When Na3GaO(O2)2 in P-1, no. 2 is calculated with HSE06, the theoretical minimum direct energy gap is 4.62 eV and the theoretical Eg (with SOC) is 4.43 eV.